Computed values

Ba7Bi4O (C2/m), Mg interstitial (Mg_i) / r2SCAN+rVV10, against HSE06's band edges / donor ionization energy 0.45 eV / deepest defect transition level, from the nearer of the VBM and CBM 0.57 eV
PbS (lead monosulfide) (Cmcm), Na interstitial (Na_i) / a hydrogen-like model (on r2SCAN+rVV10's band mass) (remark: a hydrogen-like estimate) / donor ionization energy 0.00 eV / deepest defect transition level, from the nearer of the VBM and CBM 0.00 eV
Ag2CuAsO4 (P1), Pt on the Ag site (Pt_Ag) / r2SCAN, against HSE06's band edges / donor ionization energy 0.40 eV / deepest defect transition level, from the nearer of the VBM and CBM 0.40 eV / defect PL peak position 0.38 eV / classical carrier capture barrier ΔEb 0.11 eV
ZnIn2SnP4 (I-42m), Bi on the Sn site (Bi_Sn) / r2SCAN, against HSE06's band edges / donor ionization energy 0.84 eV / acceptor level above the VBM 1.15 eV / deepest defect transition level, from the nearer of the VBM and CBM 0.62 eV / defect PL peak position 0.64 eV / classical carrier capture barrier ΔEb 0.52 eV
Mg2SnGeP4 (I-4), Li on the Mg site (Li_Mg) / r2SCAN, against HSE06's band edges / donor ionization energy 2.18 eV / acceptor level above the VBM 0.09 eV / deepest defect transition level, from the nearer of the VBM and CBM 0.09 eV
orthorhombic calcium titanium trioxide (Pnma), Be interstitial (Be_i) / a hydrogen-like model (on r2SCAN's band mass) (remark: a hydrogen-like estimate) / donor ionization energy 0.00 eV / deepest defect transition level, from the nearer of the VBM and CBM 0.00 eV
Sr12Al14O33 (I-4), Co on Al's site / r2SCAN, against HSE06's band edges / donor ionization energy 2.32 eV / acceptor level above the VBM 1.61 eV / deepest defect transition level, from the nearer of the VBM and CBM 1.23 eV / defect PL peak position 0.00 eV / classical carrier capture barrier ΔEb 0.00 eV
MgZnSe2 (Pmn21), Ge on Se's site / r2SCAN+rVV10, against HSE06's band edges / donor ionization energy 1.98 eV / acceptor level above the VBM 1.44 eV / deepest defect transition level, from the nearer of the VBM and CBM 1.44 eV
ordered Hg0.75Zn0.25S (P-43m), Cl interstitial (Cl_i) / a hydrogen-like model (on r2SCAN+rVV10's band mass) (remark: a hydrogen-like estimate) / donor ionization energy 0.00 eV / deepest defect transition level, from the nearer of the VBM and CBM 0.00 eV
BeSnP2 (I-42d), Fe interstitial (Fe_i) / r2SCAN, against HSE06's band edges / donor ionization energy 0.53 eV / deepest defect transition level, from the nearer of the VBM and CBM 0.53 eV
ordered In0.5Al0.5N (Pna21), Cu on the Al site (Cu_Al) / r2SCAN, against HSE06's band edges / donor ionization energy 1.68 eV / acceptor level above the VBM 1.96 eV / deepest defect transition level, from the nearer of the VBM and CBM 1.10 eV
AsS2 (P21), Si on the As site (Si_As) / r2SCAN+rVV10, against HSE06's band edges / donor ionization energy 1.14 eV / acceptor level above the VBM 0.92 eV / deepest defect transition level, from the nearer of the VBM and CBM 0.92 eV
ordered In0.875Al0.125As (F-43m), P interstitial (P_i) / r2SCAN+rVV10, against HSE06's band edges / donor ionization energy 0.56 eV / deepest defect transition level, from the nearer of the VBM and CBM 0.14 eV
La2O2(O2) (C2/m), H interstitial (H_i) / r2SCAN, against HSE06's band edges / donor ionization energy 3.59 eV / deepest defect transition level, from the nearer of the VBM and CBM 1.69 eV / acceptor level above the VBM 1.69 eV / ΔE_form(H_i, q = +1, EF = E_VBM) for a H2 gas reservoir -1.38 eV
Sr2GeO4 (Pna21), interstitial Mn / r2SCAN, against HSE06's band edges / donor ionization energy 1.22 eV / acceptor level above the VBM 4.66 eV / deepest defect transition level, from the nearer of the VBM and CBM 1.87 eV
Cu2ZnSiSe2S2 (C2), Cr on the Cu site (Cr_Cu) / r2SCAN, against HSE06's band edges / donor ionization energy 1.09 eV / deepest defect transition level, from the nearer of the VBM and CBM 0.97 eV / defect PL peak position 0.93 eV / classical carrier capture barrier ΔEb 1.34 eV
BeGeN2 (Pna21), Fe interstitial (Fe_i) / r2SCAN, against HSE06's band edges / donor ionization energy 2.05 eV / acceptor level above the VBM 4.01 eV / deepest defect transition level, from the nearer of the VBM and CBM 2.51 eV
Ruddlesden-Popper Ca3Ti2O7, Sb on the Ti site (Sb_Ti) / a hydrogen-like model (on r2SCAN's band mass) (remark: a hydrogen-like estimate) / donor ionization energy 0.00 eV / deepest defect transition level, from the nearer of the VBM and CBM 0.00 eV
Ba2Bi2O5 (P21/c), Fe interstitial (Fe_i) / r2SCAN, against HSE06's band edges / donor ionization energy 0.27 eV / deepest defect transition level, from the nearer of the VBM and CBM 1.10 eV
PtSi64 (R-3m), interstitial Cu / a hydrogen-like model (on r2SCAN's band mass) (remark: a hydrogen-like estimate) / donor ionization energy 0.03 eV / deepest defect transition level, from the nearer of the VBM and CBM 0.03 eV
orthorhombic yttrium tungstate (Pbcn), P interstitial (P_i) / r2SCAN, against HSE06's band edges / donor ionization energy 2.62 eV / acceptor level above the VBM 4.70 eV / deepest defect transition level, from the nearer of the VBM and CBM 2.62 eV
Zn2TaN3 (Cmc21), C interstitial (C_i) / r2SCAN, against HSE06's band edges / donor ionization energy 1.71 eV / acceptor level above the VBM 2.60 eV / deepest defect transition level, from the nearer of the VBM and CBM 1.71 eV
Ba2ErBiO6 (C2/m), Rh on the Bi site (Rh_Bi) / r2SCAN, against HSE06's band edges (remark: 4f levels left out) / donor ionization energy 2.02 eV / acceptor level above the VBM 2.22 eV / deepest defect transition level, from the nearer of the VBM and CBM 1.65 eV
AsS (arsenic(II) sulfide) (Pbcn), Li interstitial (Li_i) / r2SCAN+rVV10, against HSE06's band edges / donor ionization energy 0.22 eV / acceptor level above the VBM 1.17 eV / deepest defect transition level, from the nearer of the VBM and CBM 0.22 eV
Ca2Hf3O8 (C2/m), Fe interstitial (Fe_i) / r2SCAN, against HSE06's band edges / donor ionization energy 1.00 eV / acceptor level above the VBM 5.28 eV / deepest defect transition level, from the nearer of the VBM and CBM 2.02 eV
Cu2HgGeTeS3 (Cm), Ni on the Cu site (Ni_Cu) / r2SCAN, against HSE06's band edges / donor ionization energy 0.29 eV / deepest defect transition level, from the nearer of the VBM and CBM 0.29 eV / classical carrier capture barrier ΔEb 0.47 eV / photon energy at the acceptor emission maximum 0.45 eV
Cu2MgSiS4 (Pmn21), interstitial Cl / r2SCAN, against HSE06's band edges / donor ionization energy 2.48 eV / acceptor level above the VBM 1.16 eV / deepest defect transition level, from the nearer of the VBM and CBM 1.16 eV
olivine-type Er2ZnS4, Ca on the Er site (Ca_Er) / r2SCAN, against HSE06's band edges (remark: 4f levels left out) / donor ionization energy 2.93 eV / acceptor level above the VBM 0.42 eV / deepest defect transition level, from the nearer of the VBM and CBM 0.42 eV
CuHg2AlSe4 (I-4), Zn interstitial (Zn_i) / a hydrogen-like model (on r2SCAN's band mass) (remark: a hydrogen-like estimate) / donor ionization energy 0.00 eV / deepest defect transition level, from the nearer of the VBM and CBM 0.01 eV
AgHg2AlS4 (I-42m), Cr on the Al site (Cr_Al) / r2SCAN, against HSE06's band edges / donor ionization energy 0.46 eV / deepest defect transition level, from the nearer of the VBM and CBM 0.46 eV
Ca4Ta2O9 (P-3c1), Li interstitial (Li_i) / r2SCAN, against HSE06's band edges / donor ionization energy 1.06 eV / acceptor level above the VBM 5.20 eV / deepest defect transition level, from the nearer of the VBM and CBM 1.06 eV
6H-carborundum, Mn on the Si site (Mn_Si) / r2SCAN, against HSE06's band edges / donor ionization energy 1.43 eV / acceptor level above the VBM 1.96 eV / deepest defect transition level, from the nearer of the VBM and CBM 1.43 eV